Formula & Case & Method & Remark & Activation barrier (from the adsorbed state) [eV] & Transition-state energy (relative to the separated reactants) [eV] & Reverse barrier [eV] & Overall barrier (largest rise from any state to a later one) [eV] \\
\hline
clean Ge(111)-(2×2) with adatoms & reaction SiH2I2(g) → SiH2I* + I* (dissociative adsorption; SiH2I goes to the Ge rest atom and I to the Ge adatom) at an adatom and the nearest rest atom (bare Ge and bare Ge), slab model with a 1.66 nm² lateral cell & r2SCAN+rVV10 & this method missed its lab check on barriers & 0.18 & -0.37 & 1.25 & 0.18 \\